DFT results

| compound | space group | theory | result |
|---|---|---|---|
| Na2UO4 | Cmmm | r²SCAN shifted to the HSE06 gap+SOC | static index of refraction (electronic only) 1.77; ε_∞ 3.14; n(589 nm) 1.81; optical anisotropy Δn in the long-wavelength limit 0.248; birefringence value (Δn) at λ = 589 nm 0.278; Abbe number V_d 29 |
| In2Zn2S5 | R3m | r²SCAN+rVV10 shifted to the HSE06 gap | static index of refraction (electronic only) 2.61; ε_∞ 6.82; n(589 nm) 2.83; optical anisotropy Δn in the long-wavelength limit 0.183; birefringence value (Δn) at λ = 589 nm 0.244; E_onset (direct absorption, α = 1/μm) 0.94 eV |
| Rb2SeBr4Cl2 | I4/mmm | r²SCAN+rVV10 shifted to the HSE06 gap | static index of refraction (electronic only) 2.25; ε_∞ 5.07; n(589 nm) 2.50; optical anisotropy Δn in the long-wavelength limit 0.212; birefringence value (Δn) at λ = 589 nm 0.361; E_onset (direct absorption, α = 1/μm) 2.85 eV |
| CrHgRbF6 | P312 | r²SCAN+U shifted to the HSE06 gap | static index of refraction (electronic only) 1.50; ε_∞ 2.24; n(589 nm) 1.51; optical anisotropy Δn in the long-wavelength limit 0.052; birefringence value (Δn) at λ = 589 nm 0.059; Abbe number V_d 44 |
| CsPO2S | P-1 | r²SCAN+rVV10 shifted to the HSE06 gap | static index of refraction (electronic only) 1.73; ε_∞ 2.98; n(589 nm) 1.75; optical anisotropy Δn in the long-wavelength limit 0.071; birefringence value (Δn) at λ = 589 nm 0.078; Abbe number V_d 40 |
| Fr2Se2O5 | Cm | r²SCAN+rVV10 shifted to the HSE06 gap | static index of refraction (electronic only) 1.78; ε_∞ 3.17; n(589 nm) 1.81; optical anisotropy Δn in the long-wavelength limit 0.130; birefringence value (Δn) at λ = 589 nm 0.139; Abbe number V_d 36 |
| Sr3Po2Se | P-3m1 | r²SCAN shifted to the HSE06 gap+SOC | static index of refraction (electronic only) 2.49; ε_∞ 6.19; n(589 nm) 2.92; optical anisotropy Δn in the long-wavelength limit 0.014; birefringence value (Δn) at λ = 589 nm 0.044; E_onset (direct absorption, α = 1/μm) 2.08 eV |
| C8H8O4Zn | P-1 | r²SCAN+rVV10 shifted to the HSE06 gap | static index of refraction (electronic only) 1.66; ε_∞ 2.77; n(589 nm) 1.68; optical anisotropy Δn in the long-wavelength limit 0.122; birefringence value (Δn) at λ = 589 nm 0.133; Abbe number V_d 45 |